Calculated properties

ωB97X-D3(BJ) predicts that gaseous FeF2(CO)2⁻ (quartet, anion of: dicarbonyldifluoroiron) (remark: a ground state's spin is unsure) has a centre-to-ligand Fe–F distance of 1.889 angstrom, a centre-to-ligand Fe–C distance of 1.922 angstrom, an angle subtended at Fe by two C atoms of 83 degrees, an angle C-Fe-F of 114 degrees and an angle subtended at Fe by two F atoms of 116 degrees.
ωB97X-D3(BJ) predicts that gaseous FeF2(CO)4 (name: tetracarbonyldifluoroiron) (remark: a ground state's spin is unsure) has a centre-to-ligand Fe–F distance of 1.880 angstrom, a shortest central atom–ligand distance d(Fe–C) of 1.850 angstrom, a maximum centre-to-ligand Fe–C distance of 1.898 angstrom, a smallest carbon–iron–carbon angle of 96 degrees, a maximum C-Fe-C angle of 162 degrees and a smallest angle between Fe–C and Fe–F bonds at the same Fe atom of 84 degrees.